crystal  space group  case  theory  E_vac − E_VBM [eV]
CF₂Y₂  -  (112̄0)-oriented film, around 7 Å in thickness, indices relative to the ordered structure's axes, outermost Y exchanged for Lu  N12  3.05
monoclinic Cd₃HgSeTe₃ (010) surface  Cm  11.3 Å thick  r2SCAN+rVV10  5.50